DFT results

gas-phase negative ion formation via e⁻ + ZrF2Cl → ZrFCl⁻ + F by PBE0-D3(BJ)//ωB97X-D3(BJ) (remark: not checked against measurements; a ground state's spin is unsure) => thermodynamic energy threshold E_thr at 0 K 5.65 eV
amorphous multicomponent oxide with In, Ga and Zn cations in a mole ratio of 1:1:2, O atom (bonded to 3 In; 3.33 Å from the defect) at an O vacancy (charge +2; the missing O was bonded to 1 In, 1 Ga and 2 Zn; nearest metals Zn at 2.4 Å, In at 2.4 Å, Zn at 2.6 Å, Ga at 2.8 Å and Ga at 3.6 Å) by r2SCAN meta-GGA (remark: not checked against measurements; a learned potential made the glass; includes a lasting rearrangement of the glass; without the cell's charged background, about 0.2 eV higher per unit of positive charge; with the core hole its sign may differ) => initial-state O 1s core-level binding energy shift relative to the O average in the defect-free film -0.21 eV, O 1s binding energy shift in the initial-state approximation, relative to the same atom without the defect 0.06 eV
rhombohedral lithium niobate in R3c, structure type LiNbO3, compressive load ∥ [10-10], other σij = 0 by r2SCAN meta-GGA => interatomic distance of the most elongated Li-O neighbor pair at 0% strain in compression 2.049 angstrom, interatomic distance of the most elongated Li-O neighbor pair at 0.8% strain in compression 2.050 angstrom, interatomic distance of the most elongated Li-O neighbor pair at 2% strain in compression 2.052 angstrom, interatomic distance of the most elongated Li-O neighbor pair at 4% strain in compression 2.054 angstrom, interatomic distance of the most elongated Li-O neighbor pair at 6% strain in compression 2.051 angstrom, interatomic distance of the most elongated Li-O neighbor pair at 8% strain in compression 2.049 angstrom
pseudomorphic Al on Re(0001), 1 monolayer by r2SCAN+rVV10 => surface work function 4.24 eV, shortest distance between the first layer and substrate Re atoms 2.73 angstrom, abs(μ_spin) per atom (Hirshfeld, top layer) 0.00 μ_B
isolated Si⁰–Rb⁰ atom pair, lowest state found, head-on (180° c.m. scattering), c.m. energies by scalar-relativistic PBE0 (remark: not checked against measurements) => turning-point distance for a collision energy of 1 eV 2.218 angstrom, turning-point distance for a collision energy of 3 eV 1.967 angstrom, turning-point distance for a collision energy of 10 eV 1.639 angstrom, turning-point distance for a collision energy of 30 eV 1.346 angstrom, turning-point distance for a collision energy of 100 eV 1.031 angstrom, turning-point distance for a collision energy of 300 eV 0.744 angstrom
atomic Os adsorbed on the Al-terminated (100) facet of OsAl (structure type CsCl), unreconstructed, termination with the lowest surface energy by RPBE + transition-state theory with r2SCAN vibrations (remark: the same calculation in r2SCAN missed its lab check on pure metals' adatoms; uses lower magnetic states in which it wasn't relaxed) => lg D_defect (D in cm²/s, 300 °C) -16.0, log10(δD_s / cm³ s⁻¹) at 100 °C, stoichiometric crystal -53.6, log10(δD_s / cm³ s⁻¹) at 300 °C, stoichiometric crystal -37.5, log10(δD_s / cm³ s⁻¹) at 400 °C, stoichiometric crystal -33.1
HfSiO4 in I41/amd, interstitial P by r2SCAN meta-GGA => dNN(P–O) at q = +5 1.50 angstrom, dNN(P–O) at q = +3 1.54 angstrom, dNN(P–O) at q = +1 1.59 angstrom, dNN(P–O) at q = -1 1.89 angstrom, dNN(P–Si) at q = -3 2.13 angstrom, dNN(P–Si) at q = -5 2.12 angstrom
ZnInGaO4 in R3m, Mn on Ga's site by r2SCAN meta-GGA => number of singly occupied orbitals in the +2 charge state 2, number of singly occupied orbitals in the +1 charge state 3, number of singly occupied orbitals in the 0 charge state 4, local magnetic moment on the Mn atom in charge state +2, within its PAW sphere 2.12 μ_B, local magnetic moment on the Mn atom in charge state +1, within its PAW sphere 2.82 μ_B, local magnetic moment on the Mn atom in charge state 0, within its PAW sphere 3.66 μ_B